Calculated properties

With PW6B95-D3(BJ) on a saddle from the learned potential OrbMol-v2, we obtain for the gas-phase abstraction Mo(PhEt)2 + OH → Mo(cyclo[C(CH2CH2)CHCHCHCHCH])(PhEt) + H2O (PhEt: ethylbenzene) (remark: not checked against measurements; DFT didn't confirm this saddle) a relative electronic energy of the doublet TS (separated reactants = 0) of -18.7 kJ/mol. With PW6B95-D3(BJ) on a saddle from the learned potential OrbMol-v2, we obtain for the abstraction GeH4(g) + F(g) → GeH3(g) + HF(g) (remark: not checked against measurements; DFT didn't confirm this saddle) a relative electronic energy of the doublet TS (separated reactants = 0) of -4.9 kJ/mol. With PW6B95-D3(BJ) on a saddle from the learned potential OrbMol-v2, we obtain for the gas-phase reaction Ru(C2H5)Cp(CO)2 + SiF(OH)(OSiH3)2 → Ru(OSiF(OSiH3)2)Cp(CO)2 + C2H6 (second reactant: a molecular model of a silanol beside a fluoride; surface modeled: silica) (remark: not checked against measurements; DFT didn't confirm this saddle) an E_el(TS) − E_el(separated reactants) for singlet step 2 of 2 of 97.4 kJ/mol. With r2SCAN-D4 on a saddle from the learned potential OrbMol-v2, we obtain for the homogeneous gas-phase silylation step ZrF4 + Si2Cl6 → Zr(SiCl3)F3 + SiCl3F (remark: not checked against measurements; DFT didn't confirm this saddle) a saddle-point electronic energy on the singlet PES relative to the reactant asymptote of 144.7 kJ/mol. With r2SCAN-D4 on a saddle from the learned potential OrbMol-v2, we obtain for the gas-phase formation of PtH2(CO)2 and SiH3CH3 from PtH(CH3)(CO)2 and SiH4 via ligand exchange (remark: not checked against measurements; DFT didn't confirm this saddle) an E_el(TS) − E_el(separated reactants) for singlet step 2 of 2 of 111.6 kJ/mol. Calculations on the gas-phase reaction MoOCl4 + Si(OH)3(Si(OH)3) → MoO(Si(OH)3)Cl3 + SiCl(OH)3 (second reactant: a molecular model of an oxygen vacancy, which is an Si-Si bond; surface modeled: silica) with ωB97M-V on a saddle from the learned potential OrbMol-v2 (remark: not checked against measurements; DFT didn't confirm this saddle) yield a saddle-point electronic energy on the singlet PES relative to the reactant asymptote of 100.3 kJ/mol.